DFT results

Task: estimate the optB88-vdW//r2SCAN+rVV10 result for the reaction [C4H9N]H* + Ru(EtCp)2 → [C4H9N]Ru(EtCp)* + EtCpH (Ru(EtCp)2 = bis(ethylcyclopentadienyl)ruthenium) at a full inhibitor layer of butylamine (bound by BuNH2 → C4H10N* + ½ H2; 2.5 per nm²) on bare Ru(0001) (1.57 nm² cell) (remark: not checked against measurements; the separated products may be too high).
Answer: E(separated products) − E(separated reactants) 2.16 eV